Within DFT-HSE06, a neutral vacant silver site in Pd₃Ag [Cmmm, No. 65] (32-atom supercell) is found to have a density of states within about 0.4 eV of the Fermi level of 0.761 states/eV per atom.

Within DFT-r2SCAN, CaLaPt2Ni6B2 [P6/mmm] is found to have a density of states within about 0.4 eV of the Fermi level of 0.402 states/eV per atom.